Computed values

Crystal & Space group & Case & Theory & Result & lab value \\
\hline
Mg2RuH6 & Fm-3m & neutral Ru vacancy, 72-atom cell & PBEsol & average outward relaxation of the first-neighbor shell around the defect -0.264 angstrom; maximum host-atom displacement 0.329 angstrom & - \\
Cd$_4$Mg$_2$Se$_5$Te & P1 & - & PET-OMat-S (machine-learned potential) & volume 29.9 Å³/atom & - \\
CoP$_2$Ru & P2$_1$/m & (0 0 1) slab, 17.3 Å thick film & PBEsol & surface energy 1.88 J/m² & - \\
tetragonal barium titanate & P4mm & - & DD-r2SCANH & calculated width of the largest electronic gap close to E$_F$ 3.565 eV; calculated occupied-unoccupied gap 3.565 eV & band gap 3.2 eV (tetragonal) \\
LaMn$_4$Si$_4$Y & P4/mmm & neutral Mn$_{Si}$ (5-fold site), 30-atom host supercell & r2SCAN+rVV10 & electronic density of states near the Fermi level (within about 0.4 eV) 0.637 states/eV per atom; spin polarization near E$_F$ -25.48 %; total magnetization of the cell 31.27 μ_B; largest atomic spin magnetic moment 3.174 μ_B & - \\
AcCFN$_2$ & P2$_1$/m & (0 1 0) slab, 10.3 Å thick film & r2SCAN & VBM depth below vacuum 4.62 eV & - \\
Sr2Mg2SiSn & P21/m & - & PBEsol & E$_f$ -0.50 eV per atom & - \\
BaCaGa$_2$Pt$_2$ & P$\bar{3}$m1 & - & TM & electronic density of states near the Fermi level (within about 0.4 eV) 0.605 states/eV per atom & - \\